{"compound": "Ti2AgAl3", "space_group": "Cmmm", "system": "biaxially strained by +1.5% in the (010) plane, cell otherwise fixed", "method": "DFT (PBEsol)", "remark": "without LO-TO splitting", "highest Γ-point phonon frequency [cm⁻¹]": 318}
{"compound": "BaBi2S4", "space_group": "R-3m", "method": "r²SCAN+rVV10", "remark": "without LO-TO splitting", "highest Γ-point phonon frequency [cm⁻¹]": 267}
{"compound": "Sc3AlO", "space_group": "Pm-3m", "method": "DFT (PBEsol)", "remark": "without LO-TO splitting", "highest Γ-point phonon frequency [cm⁻¹]": 508}
{"compound": "ScW", "space_group": "P4/nmm", "method": "DFT (PBEsol)", "remark": "without LO-TO splitting", "highest Γ-point phonon frequency [cm⁻¹]": 242}
{"compound": "In2BAlSb4", "space_group": "Pm", "method": "DFT (r2SCAN)", "remark": "without LO-TO splitting", "highest Γ-point phonon frequency [cm⁻¹]": 472}
{"compound": "TaIrSi", "space_group": "F-43m", "system": "[111] axis strained uniaxially by -4.5%", "method": "DFT (PBEsol)", "remark": "without LO-TO splitting", "highest Γ-point phonon frequency [cm⁻¹]": 327}
{"compound": "RbCa2Cl5", "space_group": "Immm", "system": "shear strain of +2.4% between the [010] and [100] directions", "method": "DFT (PBEsol)", "remark": "without LO-TO splitting", "highest Γ-point phonon frequency [cm⁻¹]": 253}
{"compound": "BiSbTe2I2", "space_group": "Pm", "method": "optB88-vdW", "remark": "without LO-TO splitting", "highest Γ-point phonon frequency [cm⁻¹]": 160}